DFT results

With r2SCAN+rVV10, we obtain for orthorhombic CsNdHgSe₃ (Cmcm) a mean phonon frequency (Cs) of 55 cm-1, a mean phonon frequency (Nd) of 99 cm-1, a mean phonon frequency (Hg) of 66 cm-1 and a mean phonon frequency (Se) of 130 cm-1. With DFT-r2SCAN, we obtain for orthorhombic Sc₂Te (Pnma) a mean phonon frequency (Sc) of 180 cm-1 and a mean phonon frequency (Te) of 117 cm-1. Calculations on zinc-blende CoN with DFT-r2SCAN yield a mean phonon frequency (Co) of 222 cm-1 and a mean phonon frequency (N) of 512 cm-1. Calculations on monoclinic CoGeO₃ with r2SCAN+U yield a mean phonon frequency (Co) of 206 cm-1, a mean phonon frequency (Ge) of 295 cm-1 and a mean phonon frequency (O) of 476 cm-1. Calculations on CuNiGaF6 (P-31c) with r2SCAN+U yield a mean phonon frequency (Cu) of 101 cm-1, a mean phonon frequency (Ni) of 229 cm-1, a mean phonon frequency (Ga) of 249 cm-1 and a mean phonon frequency (F) of 306 cm-1. Calculations on rhombohedral Nb₂Ru₃Ge₂ (R3m) with DFT-r2SCAN yield a mean phonon frequency of 188 cm-1, a Debye temperature of the mean phonon frequency of 361 K, a widest phonon gap of 0 cm-1, a zero point energy of 35.0 meV/atom and an isochoric specific heat at 298 K of 0.256 J/(g K). Calculations on orthorhombic EuBi₂S₄ (Pnma) with DFT-r2SCAN yield a mean phonon frequency (Eu) of 78 cm-1, a mean phonon frequency (Bi) of 71 cm-1 and a mean phonon frequency (S) of 192 cm-1. With DFT-r2SCAN, we obtain for TeSeO4 (Cc) a mean phonon frequency (Te) of 170 cm-1, a mean phonon frequency (Se) of 245 cm-1 and a mean phonon frequency (O) of 399 cm-1. Calculations on Ba4LaMn3O12 (R-3m) with r2SCAN+U yield a mean phonon frequency of 287 cm-1, a Debye temperature of the mean phonon frequency of 551 K, a widest phonon gap of 101 cm-1, a zero point energy of 53.4 meV/atom and an isochoric specific heat at 298 K of 0.394 J/(g K). With DFT-r2SCAN, we obtain for FeB-type MnB a mean phonon frequency (Mn) of 280 cm-1 and a mean phonon frequency (B) of 594 cm-1. Calculations on cubic MgAlF₆ (Fm3̄m) with DFT-r2SCAN yield a mean phonon frequency of 298 cm-1, a Debye temperature of the mean phonon frequency of 571 K, a widest phonon gap of 90 cm-1, a zero point energy of 55.4 meV/atom and an isochoric specific heat at 298 K of 0.991 J/(g K). Calculations on monoclinic Bi₇O₅F₁₁ (C2) with DFT-r2SCAN yield a mean phonon frequency (Bi) of 107 cm-1, a mean phonon frequency (O) of 413 cm-1 and a mean phonon frequency (F) of 218 cm-1. With DFT-r2SCAN, we obtain for anti-CdI2-type Ti2O (P-3m1) a mean phonon frequency (Ti) of 258 cm-1 and a mean phonon frequency (O) of 418 cm-1. With r2SCAN+rVV10, we obtain for tetragonal Ag₂ZnSiTe₄ (I4̄) a mean phonon frequency (Ag) of 80 cm-1, a mean phonon frequency (Zn) of 137 cm-1, a mean phonon frequency (Si) of 314 cm-1 and a mean phonon frequency (Te) of 112 cm-1. Calculations on monoclinic K₂Ti₄O₉ (C2/m) with DFT-r2SCAN yield a mean phonon frequency (K) of 121 cm-1, a mean phonon frequency (Ti) of 329 cm-1 and a mean phonon frequency (O) of 432 cm-1. With DFT-r2SCAN, we obtain for monoclinic Na₂BeB₂O₅ (C2/c) a mean phonon frequency (Na) of 194 cm-1, a mean phonon frequency (Be) of 677 cm-1, a mean phonon frequency (B) of 923 cm-1 and a mean phonon frequency (O) of 526 cm-1. Calculations on orthorhombic SrPdIn₂ (Cmcm) with DFT-r2SCAN yield a mean phonon frequency (Sr) of 103 cm-1, a mean phonon frequency (Pd) of 106 cm-1 and a mean phonon frequency (In) of 99 cm-1. Calculations on Ba6PtRu2O12Cl2 (P-3m1) with DFT-r2SCAN yield a mean phonon frequency (Ba) of 95 cm-1, a mean phonon frequency (Pt) of 194 cm-1, a mean phonon frequency (Ru) of 264 cm-1, a mean phonon frequency (O) of 390 cm-1 and a mean phonon frequency (Cl) of 109 cm-1. With DFT-r2SCAN, we obtain for monoclinic Ag₂SiS₃ (P2₁/c) a mean phonon frequency (Ag) of 65 cm-1, a mean phonon frequency (Si) of 381 cm-1 and a mean phonon frequency (S) of 251 cm-1. Calculations on monoclinic Na(CH₄ON₂)Cl·H₂O (C2) with r2SCAN+rVV10 yield a mean phonon frequency (Na) of 184 cm-1, a mean phonon frequency (C) of 1002 cm-1, a mean phonon frequency (O) of 431 cm-1, a mean phonon frequency (N) of 627 cm-1, a mean phonon frequency (H) of 1686 cm-1 and a mean phonon frequency (Cl) of 130 cm-1. Calculations on tetragonal ZnInGaTe₄ (I4̄) with r2SCAN+rVV10 yield a mean phonon frequency (Zn) of 136 cm-1, a mean phonon frequency (In) of 118 cm-1, a mean phonon frequency (Ga) of 161 cm-1 and a mean phonon frequency (Te) of 107 cm-1. Calculations on tetragonal ordered Rb₀.₅K₀.₅NaS (P4mm) with r2SCAN+rVV10 yield a mean phonon frequency (Rb) of 77 cm-1, a mean phonon frequency (K) of 97 cm-1, a mean phonon frequency (Na) of 182 cm-1 and a mean phonon frequency (S) of 172 cm-1. With r2SCAN+rVV10, we obtain for Pd2Se3 (Cmcm) a mean phonon frequency (Pd) of 145 cm-1 and a mean phonon frequency (Se) of 160 cm-1. Calculations on tetragonal Ca₂LaAgF₈ (I4/mmm) with DFT-r2SCAN yield a mean phonon frequency (Ag) of 91 cm-1, a mean phonon frequency (Ca) of 214 cm-1, a mean phonon frequency (La) of 144 cm-1 and a mean phonon frequency (F) of 254 cm-1. Calculations on perovskite SrGeO₃ with DFT-r2SCAN yield a mean phonon frequency (Sr) of 155 cm-1, a mean phonon frequency (Ge) of 273 cm-1 and a mean phonon frequency (O) of 411 cm-1. Calculations on orthorhombic AgCuS (Cmcm) with DFT-r2SCAN yield a mean phonon frequency (Ag) of 75 cm-1, a mean phonon frequency (Cu) of 120 cm-1 and a mean phonon frequency (S) of 263 cm-1. With r2SCAN+rVV10, we obtain for orthorhombic Ba(SCN)Cl·H₂O (Pnma) a mean phonon frequency (Ba) of 89 cm-1, a mean phonon frequency (C) of 751 cm-1, a mean phonon frequency (O) of 347 cm-1, a mean phonon frequency (N) of 542 cm-1, a mean phonon frequency (H) of 1611 cm-1 and a mean phonon frequency (S) of 229 cm-1. Calculations on orthorhombic ordered Hg₀.₂₅Cd₀.₇₅O (Pmn2₁) with DFT-r2SCAN yield a mean phonon frequency (Hg) of 66 cm-1, a mean phonon frequency (Cd) of 118 cm-1 and a mean phonon frequency (O) of 376 cm-1. With DFT-r2SCAN, we obtain for monoclinic ZnGeAsP (Cc) a mean phonon frequency (Zn) of 153 cm-1, a mean phonon frequency (Ge) of 195 cm-1, a mean phonon frequency (As) of 185 cm-1 and a mean phonon frequency (P) of 308 cm-1. With DFT-r2SCAN, we obtain for hexagonal Tl₃Ga₉O₂S₁₃ (P6̄) a mean phonon frequency (Tl) of 29 cm-1, a mean phonon frequency (Ga) of 193 cm-1, a mean phonon frequency (O) of 452 cm-1 and a mean phonon frequency (S) of 249 cm-1. Calculations on orthorhombic LiY₂Ti₂O₅S₂ (Immm) with DFT-r2SCAN yield a mean phonon frequency (Li) of 361 cm-1, a mean phonon frequency (Y) of 152 cm-1, a mean phonon frequency (Ti) of 308 cm-1, a mean phonon frequency (O) of 399 cm-1 and a mean phonon frequency (S) of 238 cm-1. Calculations on orthorhombic Ca₂MnAlSe₅ (Cmc2₁) with DFT-r2SCAN yield a mean phonon frequency (Ca) of 151 cm-1, a mean phonon frequency (Mn) of 160 cm-1, a mean phonon frequency (Al) of 307 cm-1 and a mean phonon frequency (Se) of 127 cm-1.